First-principles data

PbAt2 (space group R-3m), sheet, 2 layers
functional: rev-vdW-DF2
ionization potential: 5.93 eV

Cs2CoS2F (space group P-3m1), neutral Co-on-S antisite, 24-atom cell
functional: DFT (PBEsol)
remark: doubtful
net spin moment of the cell: 0.125 μB
largest spin moment on one atom: 0.057 μB

AgBi3O4Br2 (space group Amm2)
functional: vdW-DF3-opt1
computed band gap: 1.53 eV

Ag2HgSnSeSTe2 (space group Cm)
functional: HSE06 hybrid DFT
computed band gap: 0.28 eV

Co2Al5 (space group P63/mmc), Cu substituting for Co (6-fold site), 1 in 8
functional: DFT (PBEsol)
density of states within about 0.4 eV of the Fermi level: 0.308 states/eV per atom

Ra2TeH2 (space group I4/mmm)
functional: TASK
remark: doubtful
hole mass (harmonic mean over directions): 1.685 m_e

Ti4NO (space group I41md), (110) surface, 12.3 Å film
functional: DFT-LDA
remark: doubtful: the cells may differ in a second way, such as a distortion that only some of them made, so their differences needn't come from the stated change
work function: 2.87 eV

Ca3IrIn3Ge2 (space group P31m), As_Ge, 1/6 substitution
functional: BEEF-vdW
density of states within about 0.4 eV of the Fermi level: 0.507 states/eV per atom

Ga2BP3(11-20) surface (space group P3m1), 7.3 Å slab
functional: HSE06 hybrid DFT
mean distance to the nearest neighbour: 2.132 Å
distance between the film's outermost nuclei: 6.313 Å
shortest distance between two atoms: 1.921 Å

Mg2Cd2S3Se (space group Cm), neutral Va_Mg (next to 3 S and 1 Se), 32-atom cell, μ_i = μ_i(pure element)
functional: r²SCAN+rVV10
remark: doubtful: it includes the strain energy of another functional's geometry
formation energy: 5.89 eV

hexagonal Fe3Ge, Li_Ge, 1/6 substitution
functional: MACE-MPA-0 (machine-learned potential)
substitution energy: 0.99 eV

Mg2Pt3Al (space group Cmmm), Cd_Mg (site 3 of 3), 1/12 substitution
functional: r2SCAN meta-GGA
lattice constant a: 4.130 Å
lattice constant b: 12.40 Å
lattice constant c: 7.097 Å
mean distance from the doped site to its 12 nearest neighbours: 2.862 Å
change in volume per atom: 0.618 %